DFT results

* SnGa$_{2}$In (Pmmn, No. 59): r²SCAN ratio of absorption cross-section to particle volume for a small sphere suspended in water at wavelengths of 400 to 700 nm 4.2 μm²/μm³, ratio of absorption cross-section to particle volume for a small sphere suspended in water at wavelengths of 700 to 1350 nm 1.2 μm²/μm³
* CrWTa$_{2}$ (P4/mmm, No. 123): r²SCAN ratio of absorption cross-section to particle volume for a small sphere suspended in water at wavelengths of 400 to 700 nm 11 μm²/μm³, ratio of absorption cross-section to particle volume for a small sphere suspended in water at wavelengths of 700 to 1350 nm 5.5 μm²/μm³
* Ga7Sn (Fm-3m), 119Sn Mössbauer spectrum: r²SCAN isomer shift (IS) at the Sn site relative to CaSnO$_{3}$ or SnO$_{2}$ 2.59 mm/s, Sn quadrupole splitting 0.00 mm/s
* CoAc$_{2}$CeO$_{6}$ (P2$_{1}$/c, No. 14): HSE06 theoretical direct band gap 3.32 eV, theoretical band gap including spin-orbit coupling 3.20 eV
* C$_{18}$H$_{24}$N$_{2}$O$_{4}$ (P$\bar{1}$, No. 2): r2SCAN+rVV10 number of electrons in occupied 2p states per N atom 3.6, centre of gravity of the occupied N 2p states with respect to the top of the valence band -3.51 eV
* AuPt$_{2}$Ca$_{4}$ (R$\bar{3}$m, No. 166): r²SCAN interband part of Im ε(ω) at a photon energy of 0.5 eV 46, interband part of Im ε(ω) at a photon energy of 0.75 eV 62, interband part of Im ε(ω) at a photon energy of 1 eV 39, interband part of Im ε(ω) at a photon energy of 1.25 eV 21, interband part of Im ε(ω) at a photon energy of 1.5 eV 14, interband part of Im ε(ω) at a photon energy of 2 eV 8.5
* IrLa$_{3}$Si$_{2}$ (Pnma, No. 62): r²SCAN shortest Ir–Si distance 2.56 angstrom, shortest La–Ir distance 2.90 angstrom, shortest La–Si distance 3.03 angstrom
* Cs2UI6 (Fm-3m): r2SCAN+U centre of gravity of the occupied I 5p states with respect to the top of the valence band -1.22 eV
* CaYPd2Si4 (Amm2): r²SCAN interband part of Im ε(ω) at a photon energy of 0.5 eV 43, interband part of Im ε(ω) at a photon energy of 0.75 eV 38, interband part of Im ε(ω) at a photon energy of 1 eV 22, interband part of Im ε(ω) at a photon energy of 1.25 eV 14, interband part of Im ε(ω) at a photon energy of 1.5 eV 13, interband part of Im ε(ω) at a photon energy of 2 eV 12
* ZrBi (P213): r²SCAN DOS(E$_{F}$) (with SOC) 0.46 per eV per atom
* ordered MgIn$_{2.5}$Ga$_{0.5}$ (Cmcm, No. 63): r²SCAN interband part of Im ε(ω) at a photon energy of 0.5 eV 181, interband part of Im ε(ω) at a photon energy of 0.75 eV 123, interband part of Im ε(ω) at a photon energy of 1 eV 85, interband part of Im ε(ω) at a photon energy of 1.25 eV 64, interband part of Im ε(ω) at a photon energy of 1.5 eV 41, interband part of Im ε(ω) at a photon energy of 2 eV 20
* NiNb$_{2}$Te$_{2}$Se$_{4}$ (C2/m, No. 12): r2SCAN+rVV10 unscreened plasma frequency 1.95 eV, rms band velocity at the Fermi level 3.79 ×10⁵ m/s, interconnect figure of merit ρλ 50.7 ×10⁻¹⁶ Ω m², lowest free-carrier plasma energy 0.60 eV, largest principal plasma frequency 3.09 eV, ρλ product along the best axis 21.3 ×10⁻¹⁶ Ω m²
* TiTl$_{2}$KCl$_{6}$ (P$\bar{1}$, No. 2): r2SCAN+U+rVV10 m$_{h}$* at 6° from [101] 2.1 m_0, m$_{h}$* at 5° from [10$\bar{1}$] 6.7 m_0
* PuCrCsCl$_{6}$ (C2, No. 5): r2SCAN+U total magnetic moment per atom 0.00 μB per atom
* Al$_{3}$In$_{2}$RhY$_{3}$ (P$\bar{6}$2m, No. 189): r²SCAN yttrium 4d density of states at the Fermi energy per eV per yttrium atom 0.41, rhodium 4d density of states at the Fermi energy per eV per rhodium atom 0.23, indium 5s density of states at the Fermi energy per eV per indium atom 0.008, indium 5p density of states at the Fermi energy per eV per indium atom 0.21, aluminum 3p density of states at the Fermi energy per eV per aluminum atom 0.22
* Na2Cd(SeO4)2·2H2O (P21/c): r²SCAN hydrostatic pressure coefficient of the energy gap 45.9 meV/GPa, theoretical derivative of the band gap with respect to ln V -1.78 eV, theoretical direct-gap volume deformation potential a$_{V}$ -2.90 eV, inverse volume compressibility 38.7 GPa